First-principles data

formula, space group, case, method, remark, result
diamond cubic Si, Fd-3m, "S on Si's site next to interstitial Cl, charge 0, Cs symmetry, atom: the defect's S, with 2 Si as neighbours", DFT (r2SCAN), -, "largest wavenumber from the one-atom partial Hessian (rest of the lattice frozen) 374 cm-1; Einstein wavenumber along the intermediate principal axis (all other atoms fixed) 262 cm-1; Einstein wavenumber along the softest principal axis (all other atoms fixed) 198 cm-1; highest local vibrational mode (LVM) frequency with only this atom allowed to move (64-site supercell, single-k-point sampling) 375 cm-1"
amorphous 1:3:6 indium-gallium-zinc oxide, -, "O atom (neighbours Ga at 1.82 Å (which has 3 O), Ga at 1.87 Å (4 O), Zn at 2.04 Å (4 O); 1.71 Å from the defect) at an O vacancy holding one H (charge 0; as H on metal; the missing O was bonded to 2 Ga and 1 Zn; nearest metals Ga at 1.7 Å, Zn at 2.0 Å, Ga at 2.3 Å, Zn at 3.2 Å and Ga at 3.3 Å)", HSE06 on r2SCAN geometries, not checked against measurements; a learned potential made the glass; this form is never the stable one in HSE06, one-third of the trace of the ¹⁷O hyperfine tensor -27.3 MHz; ¹⁷O HFC tensor principal value of least magnitude -15.0 MHz; intermediate-magnitude ¹⁷O A-tensor principal component -15.6 MHz; largest-magnitude principal value of the ¹⁷O hyperfine tensor -51.3 MHz
"Ir(111) + 1/4 ML O (fcc hollows, 2×2)", -, "band of the bend of CH bonded to two C and Ru (mixed with the C-C stretch of CH bonded to two C and Ru; the highest in wavenumber of 6 such; 2 modes per cell) at the reacting site after the step RuCp2 → Ru(C5H5)* + C5H5*, cell area 1.0 nm²", rev-vdW-DF2, such values missed their lab check in r2SCAN+rVV10; the product may have lower forms, intensity-weighted average harmonic wavenumber 1396 cm-1
hexagonal zinc(II) oxide, P63mc, "Hg_Zn at the perfect basal screw dislocation, Burgers vector 1/3⟨11-20⟩, line along ⟨11-20⟩, core structure: shuffle set, in the middle of a six-membered ring, one defect per 12.9 Å of line", DFT (r2SCAN), this method missed its lab check in Si, "defect–dislocation interaction energy, attraction counted as positive, Fermi energy 0.01 eV above the valence band edge 0.67 eV; defect–dislocation interaction energy, attraction counted as positive, Fermi energy 1.19 eV above the valence band edge 0.67 eV"
β-ZrF4(100) surface, -, "ligand transfer F* + AlCl(CH3)2 → CH3* + AlFCl(CH3), which hands CH3 to a top Zr atom (originally bonded to 6 F; already with 1 CH3 in place of as many F), 1.54 nm² surface cell", rev-vdW-DF2//r2SCAN+rVV10, r2SCAN+rVV10 missed its lab check on barriers; a barrierless path may exist; a higher saddle may lie on the way; a lower path may exist; the barrier may be largely the molecule's release from another site; the product has a lower form, "max_(i<j) (Ej − Ei) along the reaction path, including desorption 2.32 eV"
monoclinic hafnium dioxide, -, "defect pair of a Li interstitial and Y incorporated on the Hf sublattice (Li_i–Y_Hf), -1 charge state, S = 1/2, symmetry close to C1", DD-PBE0 on HSE06 geometries, this charge is never the stable one, sum of Hf atomic spin populations 0.62 electrons; sum of Li atomic spin populations 0.01 electrons; sum of O atomic spin populations 0.37 electrons; sum of Y atomic spin populations 0.00 electrons
amorphous 2:3:1 indium-gallium-zinc oxide, -, "In atom (bonded to 6 O; 2.77 Å from the defect) at interstitial H (charge +1; as a hydroxyl; nearest metals Zn at 2.5 Å, In at 2.7 Å, Zn at 2.7 Å, In at 2.8 Å and Ga at 3.1 Å)", LAK on r2SCAN geometries, "such values missed their lab check, which had only other elements; a learned potential made the glass; includes a lasting rearrangement of the glass", ¹¹⁵In quadrupolar coupling constant C_Q 186 MHz
amorphous 3:1:1 indium-gallium-zinc oxide, -, "Zn atom (bonded to 4 O; 3.02 Å from the defect) at interstitial H (charge -1; as H on metal; nearest metals Zn at 1.6 Å, In at 1.9 Å, In at 2.3 Å, Zn at 3.0 Å and Zn at 3.5 Å)", HSE06 on r2SCAN geometries, such values missed their lab check; a learned potential made the glass; usually not the lowest form at this charge, ⁶⁷Zn quadrupolar coupling constant C_Q -13.5 MHz
CdF2(111), -, "reaction Cd(OCH3)* + F* + CH3OH(g) → Cd(OCH3)2* + HF(g) at a top Cd atom (originally bonded to 7 F), 1.50 nm² surface cell", r2SCAN+rVV10, not checked against measurements; a state may be metastable, ligand uptake energy (negative = exothermic) 0.33 eV
SiH4(a) → SiH3(a) + H(a) on the Rh(211) surface with a preadsorbed chlorine density of 5.6 atoms/nm², -, surface cell area 1.07 nm², harmonic transition-state theory on RPBE//rev-vdW-DF2, "an adsorbed state may be short-lived; only a state on top of the layer, and a chemisorbed one may have been missed; it may split as it lands; no saddle, as the path falls straight to the products; the reactant is unbound in this method, so this means little", "log10(k1/s⁻¹), forward step, T = 200 °C 7.5; log10(k1/s⁻¹), forward step, T = 300 °C 8.1; log10(k1/s⁻¹), forward step, T = 400 °C 8.5"
"solution-phase Si-Si bond oxidation of Si(SiH3)(OH)2-SiH3 (Si cluster model, oxidizer: H2O2, solvent: water)", -, "oxidation in a single concerted step, etchant 1 M, no additional explicit water", ωB97M-V/C-PCM//B3LYP-D4, "this method missed its lab check; probably too high, as this functional overestimates saddles with a long O-O bond", "ΔG‡(25 °C, largest rise from reactants or any earlier minimum) 136.3 kJ/mol; base-10 logarithm of the per-bond Eyring rate in s⁻¹ at 25 °C and an etchant concentration of 1 mol L⁻¹ -11.1"
amorphous 3:2:1 indium-gallium-zinc oxide, -, "In atom (bonded to 6 O; 3.11 Å from the defect) at an O vacancy holding one H (charge -1; as H on metal; the missing O was bonded to 1 In, 1 Ga and 1 Zn; nearest metals In at 1.7 Å, Ga at 1.8 Å, Ga at 2.7 Å, Ga at 3.1 Å and In at 3.7 Å)", HSE06 on r2SCAN geometries, "such values missed their lab check, which had only other elements; a learned potential made the glass; metals trap two of the electrons, and in HSE06 such forms are almost never as stable as charge +1; includes a lasting rearrangement of the glass; the sign means little, as η is near 1", ¹¹⁵In quadrupolar coupling constant C_Q -169 MHz